First-principles data

Calculations on CsRbLi2Zn2O4 (C222) (+1% uniaxial strain along [001]) with DFT-PBEsol yield a calculated band gap of 2.35 eV.
With DFT-r2SCAN, we obtain for CdHg₃S₃Te (#31) a volume of 28.0 Å³/atom.